Calculated properties

| crystal | symmetry | case | functional | remark | result |
|---|---|---|---|---|---|
| orthorhombic tin(II) telluride | Pnma, #62 | indium-on-tin substitution | r2SCAN+rVV10 with HSE06 band edges | - | transition level above valence band (0/-1) 0.00 eV; transition level below conduction band (0/-1) 0.46 eV |
| alpha-quartz germania | - | germanium vacancy | HSE06 | v_Ge can rearrange into a lower defect | metastable transition level above valence band (0/-1) 3.72 eV; metastable transition level below conduction band (0/-1) 1.75 eV; metastable transition level above valence band (-1/-2) 3.33 eV; metastable transition level below conduction band (-1/-2) 2.13 eV; metastable transition level above valence band (-2/-3) 4.99 eV; metastable transition level below conduction band (-2/-3) 0.48 eV |
| monoclinic Rb2Bi2(SeO3)3F2 | Cm, #8 | rubidium-on-bismuth antisite, 2a site at (0.71, 0, 0.18) | HSE06 | further charges may be stable | transition level above valence band (-1/-2) 0.71 eV; transition level below conduction band (-1/-2) 3.81 eV |
| orthorhombic SrIn2Se4 | Fddd, #70 | selenium-on-indium antisite, 32h site at (0.09, 0.0, 0.95) | r2SCAN+rVV10 with HSE06 band edges | further charges may be stable | unpaired electrons (charge +3) 0.00; unpaired electrons (charge +1) 0.00; unpaired electrons (charge 0) 1; unpaired electrons (charge -1) 0.00; unpaired electrons (charge -3) 0.00 |